Computed values

Ni9Co7 (Pm-3m, No. 221)
functional: r2SCAN
d_NN(Co–Ni): 2.41 Å
distance between nearest nickel atoms: 2.43 Å

CeLiFr2I6 (Fm-3m, No. 225)
functional: r²SCAN+U
d_NN(Li–I): 2.99 Å
d_NN(Ce–I): 3.13 Å
d_NN(Fr–I): 4.33 Å